Calculated properties

r²SCAN run on Al₆RhNi₃Nb₂ (I4mm) (remark: without LO-TO splitting) finished: highest Γ-point phonon frequency = 368 cm^-1
r²SCAN run on Mg4SSe3 (Pm-3m) (remark: without LO-TO splitting) finished: highest Γ-point phonon frequency = 238 cm^-1
HSE06 run on ordered Cd₀.₆Zn₀.₄S₀.₂Te₀.₈ (Cm), -1.2% isotropic strain within the (010) plane (remark: without LO-TO splitting) finished: highest Γ-point phonon frequency = 288 cm^-1
r²SCAN run on InCdTlCl₆ (P312) (remark: without LO-TO splitting) finished: highest Γ-point phonon frequency = 267 cm^-1
r²SCAN run on Pt₄V (I4/m) (remark: without LO-TO splitting) finished: highest Γ-point phonon frequency = 181 cm^-1
r²SCAN run on Zn₂CuZr₃ (P4/mmm), at the lattice parameters of Ti₃CuZn₂ (remark: without LO-TO splitting) finished: highest Γ-point phonon frequency = 264 cm^-1
PET-MAD-S 1.6 (machine-learned potential) run on ordered RbBr₀.₇₅I₀.₂₅ (Cmmm) (remark: without LO-TO splitting) finished: highest Γ-point phonon frequency = 94 cm^-1
GFN1-xTB (tight binding) run on W2S (P4/nmm) (remark: doubtful: it relaxed to a cell whose proportions differ from the given one's by over 8%; without LO-TO splitting) finished: highest Γ-point phonon frequency = 259 cm^-1